First-principles data

Compound, Case, Functional, Remark, Result
densified amorphous SiO2, one N2 molecule, transition-state theory on r²SCAN+rVV10, not checked against measurements; the glass is a bond-switching model; uncertain by an order of magnitude or more; a real film may be far more permeable, "lg P at 25 °C (permeability P in mol/(m·s·Pa), dilute permeant, median over 5 cells) -50.8; lg P at 200 °C (permeability P in mol/(m·s·Pa), dilute permeant, median over 5 cells) -37.8; lg P at 400 °C (permeability P in mol/(m·s·Pa), dilute permeant, median over 5 cells) -31.1; lg P at 900 °C (permeability P in mol/(m·s·Pa), dilute permeant, median over 5 cells) -24.3"
amorphous SiBCN containing 8 atomic percent hydrogen (modeled as Si28B24N54C8H10), "one Ar atom, at the bottleneck window of one cell, a ring made up of 8 Si, 3 B and 11 N, centered 1.98 Å from the nearest atom of the guest-free glass, shortest contact r(Ar···H) = 2.27 Å", transition-state theory on r²SCAN+rVV10, not checked against measurements; the glass is a bond-switching model; may hold only below about 10^5 Pa; uncertain by an order of magnitude or more; a real film may be far more permeable, "log10 permeability coefficient (mol m⁻¹ s⁻¹ Pa⁻¹) for that cell at 25 °C, dilute gas -40.2"
borophosphosilicate glass with three B and two P to 14 Si (modelled as Si28B6P4O75), "one CO2 molecule, at one cell's bottleneck, in a ring of 6 Si, 2 B and 8 O atoms, centred 2.46 Å from the nearest atom of the undisturbed glass, closest contact O to O 2.51 Å", transition-state theory on r²SCAN+rVV10, not checked against measurements; the glass is a bond-switching model; may hold only below about 10^4 Pa; uncertain by an order of magnitude or more; a real film may be far more permeable, "log10 permeability coefficient (mol m⁻¹ s⁻¹ Pa⁻¹) for that cell at 25 °C, dilute gas -29.6"
"a-SiCN:H (21 at.% H, Si46N32C26H28)", "one CH4 molecule, at the bottleneck of one cell, ring of 8 Si, 4 C and 4 N atoms, centered 1.51 Å from the nearest atom of the unperturbed glass, shortest contact H–H 1.81 Å", transition-state theory on r²SCAN+rVV10, "not checked against measurements; the glass is a bond-switching model; for the intact gas, which may also react with the glass; uncertain by an order of magnitude or more; a real film may be far more permeable", "log10 permeability coefficient (mol m⁻¹ s⁻¹ Pa⁻¹) for that cell at 25 °C, dilute gas -58.7; log10 permeability coefficient (mol m⁻¹ s⁻¹ Pa⁻¹) for that cell at 200 °C, dilute gas -42.7; log10 permeability coefficient (mol m⁻¹ s⁻¹ Pa⁻¹) for that cell at 400 °C, dilute gas -34.5"
organosilicate glass (SiCOH) with one methyl group to three Si (modelled as Si30C10O55H30), "one He atom, at one cell's bottleneck, in a ring of 9 Si and 9 O atoms, centred 2.13 Å from the nearest atom of the undisturbed glass, closest contact He to H 2.21 Å", transition-state theory on r²SCAN+rVV10, "not checked against measurements; the glass is a bond-switching model; the top is approximate, as no saddle converged; uncertain by an order of magnitude or more; a real film may be far more permeable", "log10 permeability coefficient (mol m⁻¹ s⁻¹ Pa⁻¹) for that cell at 25 °C, dilute gas -14.2; log10 permeability coefficient (mol m⁻¹ s⁻¹ Pa⁻¹) for that cell at 200 °C, dilute gas -13.8; log10 permeability coefficient (mol m⁻¹ s⁻¹ Pa⁻¹) for that cell at 400 °C, dilute gas -13.5"
amorphous hydrogenated carbon (a-C:H) containing 36 at.% hydrogen (C96H54 model), one HF molecule, transition-state theory on PBE0-D3(BJ) on r²SCAN+rVV10 geometries, not checked against measurements; the glass is a bond-switching model; may hold only below about 10^2 Pa; uncertain by an order of magnitude or more; a real film may be far more permeable, "lg P at 25 °C (permeability P in mol/(m·s·Pa), dilute permeant, median over 5 cells) -28.2"
amorphous SiOCN containing 11 atomic percent hydrogen (modeled as Si40O40N18C10H14), one Ne atom, transition-state theory on r²SCAN on r²SCAN+rVV10 geometries, "not checked against measurements; the glass is a bond-switching model; uncertain by an order of magnitude or more; a real film may be far more permeable; in some cells the top is approximate, as no saddle converged", "lg P at 25 °C (permeability P in mol/(m·s·Pa), dilute permeant, median over 5 cells) -20.4; lg P at 200 °C (permeability P in mol/(m·s·Pa), dilute permeant, median over 5 cells) -17.9; lg P at 400 °C (permeability P in mol/(m·s·Pa), dilute permeant, median over 5 cells) -16.6"
amorphous organosilicate dielectric (SiCOH) containing one -CH3 group per silicon atom (simulated as Si22C22O33H66), one triplet O2 molecule, transition-state theory on rev-vdW-DF2 on r²SCAN+rVV10 geometries, "not checked against measurements; the glass is a bond-switching model; the search can miss sites where the gas takes an electron or reacts; uncertain by an order of magnitude or more; a real film may be far more permeable; in some cells a lower path may be missing, or what the saddle joins is unconfirmed, or the barrier is only a lower bound for its path, or the top is approximate, as no saddle converged, or the gas only turns or shifts at the saddle, or one of the path's saddles is unconfirmed, so the barrier may be too low", "lg P at 25 °C (permeability P in mol/(m·s·Pa), dilute permeant, median over 5 cells) -18.1; lg P at 200 °C (permeability P in mol/(m·s·Pa), dilute permeant, median over 5 cells) -16.7; lg P at 400 °C (permeability P in mol/(m·s·Pa), dilute permeant, median over 5 cells) -15.9"
organosilicate glass (SiCOH) with 25% of its bridges as Si-CH2-Si (Si32C16O48H32 model), "one H2O molecule, at the bottleneck of one simulation cell, within a ring of 8 Si, 2 C and 6 O, centered 1.51 Å from the nearest atom of the unperturbed glass, shortest contact H···O 1.78 Å", transition-state theory on r²SCAN+rVV10, not checked against measurements; the glass is a bond-switching model; may hold only below about 10^4 Pa; uncertain by an order of magnitude or more; a real film may be far more permeable, "log10 permeability coefficient (mol m⁻¹ s⁻¹ Pa⁻¹) for that cell at 25 °C, dilute gas -16.1"
a-SiO2 with OH:Si = 1:6 (Si36O75H6 cell), one H2O molecule, transition-state theory on r²SCAN+rVV10, not checked against measurements; the glass is a bond-switching model; uncertain by an order of magnitude or more; a real film may be far more permeable; in some cells a lower path may be missing, "lg P at 200 °C (permeability P in mol/(m·s·Pa), dilute permeant, median over 5 cells) -17.6; lg P at 400 °C (permeability P in mol/(m·s·Pa), dilute permeant, median over 5 cells) -17.0"
"phosphosilicate glass (P/Si molar ratio 0.125, simulated as Si32P4O74)", one triplet O2 molecule, transition-state theory on r²SCAN+rVV10, not checked against measurements; the glass is a bond-switching model; the search can miss sites where the gas takes an electron or reacts; uncertain by an order of magnitude or more; a real film may be far more permeable, "lg P at 25 °C (permeability P in mol/(m·s·Pa), dilute permeant, median over 5 cells) -25.4; lg P at 200 °C (permeability P in mol/(m·s·Pa), dilute permeant, median over 5 cells) -21.7; lg P at 400 °C (permeability P in mol/(m·s·Pa), dilute permeant, median over 5 cells) -19.8; lg P at 900 °C (permeability P in mol/(m·s·Pa), dilute permeant, median over 5 cells) -17.7"
porous organosilicate glass (SiCOH) with two methyl groups to three Si (modelled as Si27C18O45H54), one CO2 molecule, transition-state theory on rev-vdW-DF2 on r²SCAN+rVV10 geometries, "not checked against measurements; the glass is a bond-switching model; uncertain by an order of magnitude or more; a real film may be far more permeable; in some cells the gas only turns or shifts at the saddle, or the top is approximate, as no saddle converged, or a lower path may be missing, or one of the path's saddles is unconfirmed, so the barrier may be too low", "lg P at 200 °C (permeability P in mol/(m·s·Pa), dilute permeant, median over 5 cells) -12.2; lg P at 400 °C (permeability P in mol/(m·s·Pa), dilute permeant, median over 5 cells) -12.6"
fluorinated silica glass (SiOF) at 7 at.% F (simulated as Si36F8O68), "one H2 molecule, closest guest–host pair H···O at 2.51 Å, in one cell's bottleneck, bounded by a ring of 8 Si plus 8 O and centred 2.4 Å from the nearest atom of the glass without the guest", transition-state theory on r²SCAN+rVV10, not checked against measurements; the glass is a bond-switching model; uncertain by an order of magnitude or more; a real film may be far more permeable, "log10 permeability coefficient (mol m⁻¹ s⁻¹ Pa⁻¹) for that cell at 25 °C, dilute gas -15.3; log10 permeability coefficient (mol m⁻¹ s⁻¹ Pa⁻¹) for that cell at 200 °C, dilute gas -14.1; log10 permeability coefficient (mol m⁻¹ s⁻¹ Pa⁻¹) for that cell at 400 °C, dilute gas -13.5; log10 permeability coefficient (mol m⁻¹ s⁻¹ Pa⁻¹) for that cell at 900 °C, dilute gas -12.7"
a-Si4O5N2, "one He atom, at the bottleneck of one simulation cell, within a ring of 8 Si, 3 N and 5 O, centered 1.98 Å from the nearest atom of the unperturbed glass, shortest contact He···O 2.21 Å", transition-state theory on r²SCAN+rVV10, not checked against measurements; a learned potential made the glass; uncertain by an order of magnitude or more; a real film may be far more permeable, "log10 permeability coefficient (mol m⁻¹ s⁻¹ Pa⁻¹) for that cell at 25 °C, dilute gas -21.5; log10 permeability coefficient (mol m⁻¹ s⁻¹ Pa⁻¹) for that cell at 200 °C, dilute gas -18.4; log10 permeability coefficient (mol m⁻¹ s⁻¹ Pa⁻¹) for that cell at 400 °C, dilute gas -16.9; log10 permeability coefficient (mol m⁻¹ s⁻¹ Pa⁻¹) for that cell at 900 °C, dilute gas -15.3"
a-GeS2, one H2 molecule, transition-state theory on PBE0-D3(BJ) on r²SCAN+rVV10 geometries, "not checked against measurements; a learned potential made the glass; uncertain by an order of magnitude or more; a real film may be far more permeable; in some cells the top is approximate, as no saddle converged, or one of the path's saddles is unconfirmed, so the barrier may be too low", "lg P at 25 °C (permeability P in mol/(m·s·Pa), dilute permeant, median over 5 cells) -16.3; lg P at 200 °C (permeability P in mol/(m·s·Pa), dilute permeant, median over 5 cells) -14.9; lg P at 400 °C (permeability P in mol/(m·s·Pa), dilute permeant, median over 5 cells) -14.1"
hydrogenated amorphous silicon carbide (SiC:H) with 42% H (modelled as Si40C44H60), one CO molecule, transition-state theory on r²SCAN on r²SCAN+rVV10 geometries, "not checked against measurements; the glass is a bond-switching model; for the intact gas, which may also react with the glass; uncertain by an order of magnitude or more; a real film may be far more permeable; in some cells a lower path may be missing", "lg P at 25 °C (permeability P in mol/(m·s·Pa), dilute permeant, median over 5 cells) -50.3; lg P at 200 °C (permeability P in mol/(m·s·Pa), dilute permeant, median over 5 cells) -37.5; lg P at 400 °C (permeability P in mol/(m·s·Pa), dilute permeant, median over 5 cells) -31.0"